Computed values

LaEuScZrO₆ in P2₁, temperature: 2400 by PET-OMat, by classical dynamics at 300 K → linear thermal expansion at 300 K in dynamics under a universal potential 11.0 10⁻⁶/K
SrTa₂O₆ (strontium metatantalate) in P4/mmm, temperature: 1600 by PET-MAD, by classical dynamics at 300 K → linear thermal expansion at 300 K in dynamics under a universal potential 5.4 10⁻⁶/K
TlNbWO₆ in Ima2, temperature: 1200 by PET-MAD, by classical dynamics at 300 K → linear thermal expansion at 300 K in dynamics under a universal potential 2.3 10⁻⁶/K
KMnO₄ (permanganate of potash) in Pnma, temperature: 800 by PET-MAD, by classical dynamics at 300 K → linear thermal expansion at 300 K in dynamics under a universal potential 53.9 10⁻⁶/K
Na₄SnO₃ in Cc, temperature: 1200 by PET-MAD, by classical dynamics at 300 K → linear thermal expansion at 300 K in dynamics under a universal potential 25.2 10⁻⁶/K
Gd₃Ni₃Bi₄ in I4̄3d, temperature: 1200 by PET-OMat, by classical dynamics at 300 K → linear thermal expansion at 300 K in dynamics under a universal potential 16.9 10⁻⁶/K
NpCoB4 in Pbam, temperature: 1600 by PET-OMat, by classical dynamics at 300 K → linear thermal expansion at 300 K in dynamics under a universal potential 9.6 10⁻⁶/K
TbLuCF₂ in P3m1, temperature: 1200 by PET-OMat, by classical dynamics at 300 K → linear thermal expansion at 300 K in dynamics under a universal potential 18.7 10⁻⁶/K
Na2CdS2 in Pbcn, temperature: 800 by PET-MAD, by classical dynamics at 300 K → linear thermal expansion at 300 K in dynamics under a universal potential 21.4 10⁻⁶/K
Ni₇O₈ in Fm3̄m, temperature: 1600 by PET-OMat, by classical dynamics at 300 K → linear thermal expansion at 300 K in dynamics under a universal potential 11.9 10⁻⁶/K
Hf₂Zr₃N₆ in C2/m, temperature: 2400 by PET-MAD, by classical dynamics at 300 K → linear thermal expansion at 300 K in dynamics under a universal potential 8.4 10⁻⁶/K
Ir₂BeAl in P4/mmm, temperature: 1600 by PET-MAD, by classical dynamics at 300 K → linear thermal expansion at 300 K in dynamics under a universal potential 9.1 10⁻⁶/K
CaMnO₃ (calcium manganese oxide) in R3̄c, temperature: 1600 by PET-OMat, by classical dynamics at 300 K → linear thermal expansion at 300 K in dynamics under a universal potential 17.7 10⁻⁶/K
Ba2CuPdO4 in P21/m, temperature: 1600 by PET-OMat, by classical dynamics at 300 K → linear thermal expansion at 300 K in dynamics under a universal potential 16.6 10⁻⁶/K
LaPt₃Be₂ in P6/mmm, temperature: 1200 by PET-MAD, by classical dynamics at 300 K → linear thermal expansion at 300 K in dynamics under a universal potential 11.0 10⁻⁶/K
Sr₂CeZrO₆ in P2₁/c, temperature: 2400 by PET-OMat, by classical dynamics at 300 K → linear thermal expansion at 300 K in dynamics under a universal potential 11.9 10⁻⁶/K
La₂InSn₂ in P4/mbm, temperature: 1200 by PET-MAD, by classical dynamics at 300 K → linear thermal expansion at 300 K in dynamics under a universal potential 15.3 10⁻⁶/K
Ruddlesden-Popper Sr₃Fe₂O₆ in I4/mmm, temperature: 1600 by PET-OMat, by classical dynamics at 300 K → linear thermal expansion at 300 K in dynamics under a universal potential 15.9 10⁻⁶/K
GeNb₂O₇ in C2/c, temperature: 1600 by PET-MAD, by classical dynamics at 300 K → linear thermal expansion at 300 K in dynamics under a universal potential 9.9 10⁻⁶/K
Sc₂Pd₂In in P4/mbm, temperature: 1200 by PET-MAD, by classical dynamics at 300 K → linear thermal expansion at 300 K in dynamics under a universal potential 16.0 10⁻⁶/K
YCuGe in P6₃/mmc, temperature: 2400 by PET-MAD, by classical dynamics at 300 K → linear thermal expansion at 300 K in dynamics under a universal potential 10.9 10⁻⁶/K
MgVO₂ in R3̄m, temperature: 1600 by PET-OMat, by classical dynamics at 300 K → linear thermal expansion at 300 K in dynamics under a universal potential 15.7 10⁻⁶/K
CsRbCr₂Cl₆ in P2₁, temperature: 800 by PET-OMat, by classical dynamics at 300 K → linear thermal expansion at 300 K in dynamics under a universal potential 82.0 10⁻⁶/K